Simulation summary

SevenNet-0+D3(BJ) (machine-learned potential) gives CaPbHf2O6 in Imm2 a volume of 13.4 Å³ per atom. HSE03 gives In3GaNP2As in Pm a volume of 22.0 Å³ per atom. r²SCAN-L gives BaMgPd2Zn2 in P-3m1 a volume of 21.6 Å³ per atom. DFT (r2SCAN) predicts that Mg3PI3 in Pm has a volume of 34.7 Å³ per atom. PET-MAD-S 1.6 (machine-learned potential) gives Hg2Ge2P3Bi in C2 a volume of 25.1 Å³ per atom. BEEF-vdW gives ZrTiPbN2 in Cmcm a volume of 18.4 Å³ per atom. DFT (LDA) predicts that Sr3PbS4 in Pm-3m has a volume of 25.8 Å³ per atom. DFT-PBEsol gives CrWPt8Pd2 in Fmmm a volume of 14.7 Å³ per atom. MEAM (force field) predicts that Ti3Pd5 in P4/mmm has a volume of 15.2 Å³ per atom. HISS gives W7Ir in C2/m a volume of 15.5 Å³ per atom. DFT-PBEsol predicts that SnGe4C in I-4m2 (at 2 GPa) has a volume of 20.0 Å³ per atom. DFT-PBEsol predicts that LuNi4In in F-43m has a volume of 13.6 Å³ per atom. DFT (LDA) gives MgCd4S2Se3 in R3m (uniaxial strain ε = -1.5% along [0001]) a volume of 25.7 Å³ per atom. r²SCAN+SOC predicts that La5ScIn2N2 in I4/mmm has a volume of 25.5 Å³ per atom. r²SCAN+SOC gives Ir7Ga in Fm-3m a volume of 14.2 Å³ per atom. DFT-PBEsol gives CsRbPdH4 in Pmmm a volume of 21.8 Å³ per atom.